Q: What does r²SCAN give for Eu3Rh2B2N3 (space group I4/mmm)?
A: The N(EF) is 1.01 per eV per atom.

Q: What does r²SCAN give for ZrTi2NiPd3As4 (space group Pm, no. 6)?
A: The N(EF) is 0.18 per eV per atom.

Task: estimate the r²SCAN result for ScZrIrAg (space group F-43m, no. 216).
Answer: N(EF) 0.78 per eV per atom

Q: What does r²SCAN give for BaPa4O10 (space group I4/mmm, no. 139)?
A: The N(EF) is 0.30 per eV per atom.

Q: What does r²SCAN give for ordered YNi2Sb0.5As1.5 (space group P-4m2, no. 115)?
A: The N(EF) is 0.49 per eV per atom.

Q: What does r²SCAN give for Ti5Rh4Ga (space group P4/mmm, no. 123)?
A: The N(EF) is 1.05 per eV per atom.

Q: What does r²SCAN+rVV10 give for NaPaSe2 (space group R-3m, no. 166)?
A: The N(EF) is 0.41 per eV per atom.

Q: What does r²SCAN give for La4NiIn (space group P2_1/m, no. 11)?
A: The N(EF) is 0.87 per eV per atom.

Q: What does r²SCAN give for Mg2Pt2Al (space group Immm)?
A: The N(EF) is 0.29 per eV per atom.

Q: What does r²SCAN give for Li2PaPd5 (space group I4/mmm)?
A: The N(EF) is 0.47 per eV per atom.

Task: estimate the r²SCAN result for YPdP (space group P6_3/mmc, no. 194).
Answer: N(EF) 0.27 per eV per atom

Task: estimate the r²SCAN result for Ca2NiAu3Al4 (space group P-4m2, no. 115).
Answer: N(EF) 0.46 per eV per atom

Q: What does r²SCAN give for Mo3PtCuN (space group P2_13, no. 198)?
A: The N(EF) is 0.31 per eV per atom.

Q: What does r²SCAN give for Nb6WMn (space group I4/mmm, no. 139)?
A: The N(EF) is 0.99 per eV per atom.

Q: What does r²SCAN give for Ni2RhZn6 (space group P-3m1, no. 164)?
A: The N(EF) is 0.49 per eV per atom.

Q: What does r²SCAN give for NiRu3Sb8 (space group P2/m, no. 10)?
A: The N(EF) is 0.27 per eV per atom.